Computed values

According to HSE06, the point defect S_C in CV2 (P-3m1) (1 out of 9) has a density of states within about 0.4 eV of the Fermi level of 0.390 states/eV per atom.
At the PBEsol level, Sn substituting for Pt in A15 Cr3Pt (Pm-3n) (25% Sn) shows a density of states within about 0.4 eV of the Fermi level of 1.150 states/eV per atom.
According to HISS, Pb substituting for In (12-fold site) in BaPt4In6 (P-6m2) (1 in 18) has a density of states within about 0.4 eV of the Fermi level of 0.273 states/eV per atom.
At the r2SCAN level, the point defect Ge_Co^{0} in La5Co2Ge (Fmmm) (periodic cell with 32 atoms) shows a density of states within about 0.4 eV of the Fermi level of 0.850 states/eV per atom.